Calculated properties

HISS gives a Si dangling bond (backed by three O) with B in place of the Si near the interface of nitrided SiO2 on Si(001) (5.9 angstroms inside the SiO2 (amorphous) from interface 1) (remark: one site in one model; shallow levels aren't counted) a thermodynamically stable charge state across the entire band gap of Si of 0.00 e.
HISS predicts that O_i near the interfaces of the Hf0.5Zr0.5O2/SiO2/Si(001) stack (1.7 Å into the amorphous Hf0.5Zr0.5O2 from interface 2, the first interface of SiO2 with Hf0.5Zr0.5O2, bonded to 1 Si + 1 Zr at charge -2) (remark: one site in one model; shallow levels aren't counted; the defect moves or rebonds away from this site) has a thermodynamically stable charge state across the entire band gap of Si of -2 e.
TASK gives a regular Si atom (as a self-trapping site) near the interface of HfO2/nitrided SiO2 on Si(001) (1.2 Å into the amorphous SiO2 from interface 2, the first interface of SiO2 with HfO2, at a site bonded to 4 O) (remark: one site in one model; shallow levels aren't counted) a thermodynamically stable charge state across the entire band gap of Si of 0.00 e.